Computed values

PET-OMAD-S (machine-learned potential) run on Y5BSe4 (space group I4/m), Sc substitutional on Y (Sc_Y) (next to 2 B and 4 Se), 1 in 15 finished: substitution energy = 0.49 eV
TASK run on Li2CaI4 (space group C2/m), (110) surface, 13.0 Å film finished: CBM depth below vacuum = 1.53 eV
r2SCAN run on CuNiRu (space group P3m1) finished: D(E) averaged from about 0.4 eV below to about 0.4 eV above E_F = 1.135 states/eV per atom
optB88-vdW run on Au3Sb2 (space group R-3m) finished: D(E) averaged from about 0.4 eV below to about 0.4 eV above E_F = 0.445 states/eV per atom